Computed values

Crystal & Space group & System & Functional & Remark & Result \\
\hline
Mn$_3$CoTi$_2$O$_8$ (manganese cobalt titanium oxide) & I2$_1$2$_1$2$_1$, no. 24 & - & PBE+U & - & lattice parameter a 6.099 Å; lattice parameter b 8.744 Å; unit-cell edge length c 12.52 Å \\
WB$_4$ (tungsten boride) & Immm, no. 71 & +1.5% biaxial strain in the (001) plane & MACE-MPA-0 (machine-learned potential) & without LO-TO splitting & highest-frequency Γ mode without LO–TO splitting 839 cm-1 \\